First-principles data

Q: What does strained cells' stresses (r2SCAN+rVV10) give for Cd4ZnTe5 [I-4] (temperature: 900, bands: hse06, carriers: electrons, doping: 19)?
A: The longitudinal modulus C_L as entered in AMSET is 65 GPa.

Task: estimate the strained cells' stresses (r2SCAN+rVV10) result for CuAu-ordered InAlAs2 [P-4m2].
Answer: longitudinal modulus C_L as entered in AMSET 116 GPa

Q: What does strained cells' stresses (r2SCAN) give for Al2Te3 [No. 9]?
A: The longitudinal modulus C_L as entered in AMSET is 50 GPa.

Task: estimate the strained cells' stresses (r2SCAN) result for GaNaTe4Zn2 [No. 121] (temperature: 300, bands: hse06, carriers: holes, doping: 19).
Answer: longitudinal modulus C_L as entered in AMSET 54 GPa

Task: estimate the strained cells' stresses (r2SCAN+rVV10) result for LaRhSe3 [No. 62] (temperature: 600, carriers: electrons, doping: 19).
Answer: longitudinal modulus C_L as entered in AMSET 146 GPa

Q: What does strained cells' stresses (r2SCAN) give for AlN3SiSr [No. 9] (temperature: 600, bands: hse06, carriers: holes, doping: 19)?
A: The longitudinal modulus C_L as entered in AMSET is 307 GPa.

Task: estimate the strained cells' stresses (r2SCAN) result for Ag2SnTe4Tl2 [No. 42].
Answer: longitudinal modulus C_L as entered in AMSET 42 GPa

Q: What does strained cells' stresses (r2SCAN+U) give for Ba4Cu2O7 [No. 14]?
A: The longitudinal modulus C_L as entered in AMSET is 146 GPa.

Task: estimate the strained cells' stresses (r2SCAN+rVV10) result for Nb2Se9 [No. 2].
Answer: longitudinal modulus C_L as entered in AMSET 37 GPa

Q: What does strained cells' stresses (r2SCAN) give for chalcopyrite GeMgP2?
A: The longitudinal modulus C_L as entered in AMSET is 118 GPa.

Task: estimate the strained cells' stresses (r2SCAN) result for ZnGaAsS [R3m].
Answer: longitudinal modulus C_L as entered in AMSET 130 GPa

Q: What does strained cells' stresses (r2SCAN+rVV10) give for Mg3Te4Zn [No. 121] (temperature: 600, bands: hse06, carriers: electrons, doping: 19)?
A: The longitudinal modulus C_L as entered in AMSET is 62 GPa.

Q: What does strained cells' stresses (r2SCAN) give for La6O12W [No. 148]?
A: The longitudinal modulus C_L as entered in AMSET is 204 GPa.

Task: estimate the strained cells' stresses (r2SCAN+rVV10) result for Ga4GeSb2Se [No. 121].
Answer: longitudinal modulus C_L as entered in AMSET 107 GPa

Task: estimate the strained cells' stresses (r2SCAN) result for K2NiF4-type Ba2O4Pb.
Answer: longitudinal modulus C_L as entered in AMSET 161 GPa

Task: estimate the strained cells' stresses (r2SCAN) result for BaBi2O4 [No. 12].
Answer: longitudinal modulus C_L as entered in AMSET 35 GPa